At the DFT-r2SCAN level, tetragonal RbCd2Bi2 (space group I4/mmm, no. 139) shows a ρ of 7.14 g/cm3, an E_compound − E_competing phases of 21 meV/atom, a crystal binding energy relative to isolated atoms of 1.76 eV/atom and a D(EF) of 0.43 per eV per atom. According to DFT-HSE06, cubic ordered Rb0.2Li0.8F (space group F-43m, no. 216) has a calculated energy band gap of 7.55 eV. At the DFT-HSE06 level, rhombohedral RbGdO2 (space group R-3m, no. 166) shows a net magnetic moment μ of 0.00 μ_B/atom. According to DFT-r2SCAN, tetragonal Tm5CuHg2 (space group I4/mcm, no. 140) (remark: 4f moments left out) has a net magnetic moment μ of 0.18 μ_B/atom. According to DD-r²SCANH with spin-orbit coupling, orthorhombic SrScO(BO3) (space group Pnma, no. 62) has a minimum direct energy gap less the fundamental gap with the dielectric-dependent hybrid DD-r²SCANH of 0.00 eV. According to r²SCAN+rVV10, rhombohedral Tl3SbSe3 (space group R3m, no. 160) has a formation energy per atom of -0.41 eV/atom. According to DFT-r2SCAN, orthorhombic Li2BeH4 (space group Pnma, no. 62) has a formation energy per atom of -0.36 eV/atom. At the DFT-r2SCAN level, trigonal La2NiH6 (space group P3m1, no. 156) shows a volume of 12.6 A^3/atom.